Crystal & Symmetry & Case & Method & Remark & Result \\
\hline
periclase (magnesium oxide) & - & Zn$_{\mathrm{Mg}}$, charge +1, spin 1/2, about D2h symmetry, nucleus: O with 6 Mg at 2.08 to 2.12 Å, 3.0 Å from the atom with the most spin, mean of 4 alike & HSE06 & - & isotropic ¹⁷O hyperfine coupling a -0.59 MHz; axial ¹⁷O hyperfine coupling b (A∥ = a + 2b) -1.76 MHz; quadrupole coupling eQVzz/h of ¹⁷O -0.34 MHz; field-gradient asymmetry η 0.50; net spin on the atom (in its Voronoi cell) 0.010 electrons; net p spin on the atom (in its PAW sphere) 0.009 electrons \\
AuAl2 & Fm-3m & free-standing 1.04 nm thick (111) film, 9 atomic layers, both faces Al-terminated and cut 0.87 Å above the next Au layer, 300 K, current along [1-21] & r²SCAN & not checked against measurements & ballistic conductance per width 9.38 G₀/nm; ballistic conductance per cross-sectional area 0.699 ×10¹⁵ S/m²; ratio to the bulk's ballistic conductance per area 0.945; ratio to the bulk's conductivity (at the same constant relaxation time) 0.653 \\